1. NiO in R-3m, Ge substituting for O, 1 in 32: HSE06+SOC cell spin magnetic moment 0.001 μ_B, maximum site-projected spin moment 1.614 μ_B, maximum on-site orbital magnetic moment (absolute value) 0.176 μ_B
2. CaPd5Sc4, film, in (110) orientation,, thickness t ≈ 9 Å (ordered-cell indices), Ba substitution at the outermost Ca sites: HSE12s work function 3.02 eV
3. As4In7P3 in Imm2: DFT (PBEsol) computed E_gap (HOMO-LUMO) 0.000 eV
4. Al2PbS4 in P4/nbm: DFT (r2SCAN) effective mass of electrons 0.55 m_0
5. GdVO4 in I41/a, (001) surface, 8.5 Å film: BEEF-vdW net magnetic moment μ 1.17 Bohr magnetons per atom
6. Al4As3Sb in Cm, point defect In_Al (site 3 of 6), sublattice concentration 1/24: r2SCAN+D3(BJ) computed widest DOS gap near the Fermi level EF 1.476 eV, computed E_gap (HOMO-LUMO) 1.476 eV
7. B4Fe2Mn3W in Amm2: PBEsol+SOC net magnetic moment μ 0.82 Bohr magnetons per atom
8. Ga2In2S3Te in P3m1: DFT (LDA) computed widest DOS gap near the Fermi level EF 0.272 eV, computed E_gap (HOMO-LUMO) 0.272 eV
9. Cr3Pd7(110) in C2/m, 14.9 Å thin film: DFT (r2SCAN) (remark: not the ground state) net magnetic moment μ 1.10 Bohr magnetons per atom
10. Ni5Pd(10-10) in P-62m, 15.1 Å thin film: DFT (LDA) net magnetic moment μ 0.61 Bohr magnetons per atom
11. Ni3PdTi4 in Cm: DFT (r2SCAN) (remark: doubtful: it includes the strain energy of another functional's geometry) ΔEf -0.39 eV per atom
12. K2S4SrZn2(010) in C2/m, 6.0 Å thin film: PET-OMat-S (machine-learned potential) E_surf 0.46 J m⁻²
13. ScAuIn5 in P4/mmm, Hg substituting for In (11-fold site), 1 in 20: DFT (r2SCAN) near-Fermi-level density of states (DOS, window half-width ≈ 0.4 eV) 0.407 states/eV per atom
14. HfS2SeSnTe3Zr in Cm: rVV10 mean nearest-neighbour (NN) distance of zirconium for a coordination number of 6 2.747 Å, mean nearest-neighbour (NN) distance of tin for a coordination number of 6 2.944 Å
15. AgCr2S4(001) in C2/m, 15.8 Å thin film: HSE12 (remark: doubtful: this k-mesh is coarse for a metal) work function 5.43 eV
16. 1T-Se2Ti, point defect Lu_Ti, with 25% lutetium: LDA (VWN) near-Fermi-level density of states (DOS, window half-width ≈ 0.4 eV) 0.302 states/eV per atom
17. Hf2N4Zr3(10-11) in P-3m1, 5.4 Å thin film: DFT (r2SCAN) mean distance to the closest neighbouring atom 2.142 Å, extent of the slab's atomic coordinates along the surface normal 4.619 Å, shortest nearest-neighbor distance 2.030 Å
18. BaO3RhSr in C2/m, point defect S_O (site 2 of 3), sublattice concentration 1/18: SevenNet-l3i5 (machine-learned potential) substitution energy 1.98 eV
19. Al6AsN2P3 in Cm, point defect Li_i^0, 36-atom cell, μi = μi(pure element): optPBE-vdW (remark: doubtful: it includes the strain energy of another functional's geometry) defect formation enthalpy ΔHf 0.61 eV
20. Pd9Cu2Bi in P4/mmm, neutral Bi-on-Cu antisite, 24-atom cell, from the pure elements: r2SCAN+D3(BJ) defect formation enthalpy ΔHf -0.60 eV
21. CsSnBi in P63mc: PET-MAD-S 1.6 (machine-learned potential) (remark: without LO-TO splitting) top zone-centre optical mode 134 cm-1
22. 2H-MoSe2 in P63/mmc: HISS computed widest DOS gap near the Fermi level EF 1.459 eV, computed E_gap (HOMO-LUMO) 1.459 eV [experimental value: band gap = 1.1 eV (2H, bulk, indirect)]
23. AuCu4 in I4/mmm: DFT (LDA) near-Fermi-level density of states (DOS, window half-width ≈ 0.2 eV) 0.300 states/eV per atom
24. In5SrY4 in P4/mmm: DFT (r2SCAN) ΔEf -0.60 eV per atom